First-principles data

According to r2SCAN meta-GGA, Hf2Pd2Ge (P4/mbm, #127) has a N(EF) of 0.34 per eV per atom.

According to r2SCAN+U, AgMnP2O7 (P21/c, #14) has a magnetic polarization J of 0.36 T.